With PBEsol, we obtain for the AsCrRh (101̄0) surface (space group #189) (16.6 Å slab) (remark: not the ground state) a work function of 4.4 eV.
With PET-OMat-S (machine-learned potential), we obtain for Rh4Ni (space group I4/m) a bulk modulus of 238 GPa.
With PBEsol, we obtain for AgCu₃P₄Se₄ (space group #6) a volume of 20 Å³/atom.
Calculations on the AlIn₂NP₂ (0 1 0) surface (space group #44) (5.9 Å slab) with PBEsol yield a surface energy of 1.0 J/m2.
With HSE06, we obtain for V_Cu× (site 2 of 4) in AgCu₈In₃ (space group #156) (36-site supercell, all Δμ = 0 relative to the elemental phases) (remark: doubtful: it includes the strain energy of another functional's geometry) a formation energy of 0.5 eV.
Calculations on As substituting for Sn (next to 3 Ge and 1 Si) in Sn2Ge7Si7 (space group Pm) (1 in 4) with HSE06 yield a theoretical gap between filled and empty levels of 0.000 eV.
Calculations on Co₂GeIrNi₃Si₅ (space group #25) with revTPSS yield a density of states within about 0.4 eV of the Fermi level of 0.368 states/eV per atom, a spin polarisation near the Fermi level of -12.90 % and a largest spin moment on one atom of 0.562 μB.
Calculations on Be2Zn5Hg3Te10 (space group Pm) with PET-OMAD-S (machine-learned potential) yield a formation energy of -0.3 eV/atom.
Calculations on Mo₂Re₂S₅SeTe₂ (space group #6) with r2SCAN+D3(BJ) yield a mean distance from Te to its 3 nearest neighbours of 2.738 Å and a mean distance from Se to its 3 nearest neighbours of 2.518 Å.
Calculations on the scandium orthoaluminate perovskite (1 0 0) surface (10.4 Å slab) with r2SCAN yield an ionization potential of 6.7 eV.
Calculations on V_Zr× (14-fold site) in Al₂SbZr₅ (space group #69) (32-site supercell, all Δμ = 0 relative to the elemental phases) with PET-OMat-S (machine-learned potential) yield a formation energy of 2.4 eV.
With PBEsol, we obtain for Ti_Na in bcc elemental sodium (sublattice concentration 1/32) (remark: doubtful) a net spin moment of the cell of 3.912 μB.
With HSE06, we obtain for Se_B in AlB2-type molybdenum diboride (6.25% Se-doped) a density of states within about 0.4 eV of the Fermi level of 0.198 states/eV per atom.
Calculations on PdSn₃Sr (space group #107) with r2SCAN+SOC yield a density of states within about 0.4 eV of the Fermi level of 0.301 states/eV per atom.
Calculations on BrRhTe (space group #160) with LDA+U yield a volume of 24 Å³/atom.
With SevenNet-l3i5 (machine-learned potential), we obtain for F_N in N₂Si (space group #205) (sublattice concentration 1/16) a substitution energy of -2.0 eV.
With PBEsol, we obtain for V_Bi× in BiGeNaTe₃ (space group #156) (24-atom host supercell) (remark: doubtful: the moment doesn't fit the electron count, so bands are partly filled on this k-mesh) a net spin moment of the cell of 0.552 μB and a largest spin moment on one atom of 0.104 μB.
Calculations on V_Pb× in CdPb₂S₃ (space group #164) (24-atom host supercell) with r2SCAN yield a mean outward shift of the defect site's first shell of neighbours of 0.163 Å and a largest shift of a host atom of 0.232 Å.
Calculations on Mn₂ReTa₄W (space group #25) with r2SCAN yield a bulk modulus of 262 GPa.
Calculations on the Ba₃Bi₂Na₃P (101̄0) surface (space group #189) (7.2 Å slab) with GW (G₀W₀@r2SCAN) yield a theoretical band gap of 1.0 eV.
With r2SCAN, we obtain for CoNa₃O₂ (space group #136) a volume of 17 Å³/atom.
With HSE06, we obtain for the Ag₆Cu (112̄0) surface (space group #148) (11.2 Å slab) a theoretical band gap of 0.0 eV.
With HSE12, we obtain for Al₃Co₄Ti₂ (space group #164) a density of states within about 0.4 eV of the Fermi level of 0.214 states/eV per atom, a spin polarisation near the Fermi level of 51.17 % and a largest spin moment on one atom of 1.776 μB.
With r2SCAN, we obtain for In_Mg in Ga₂Mg (space group #139) (sublattice concentration 1/9) a substitution energy of 0.5 eV.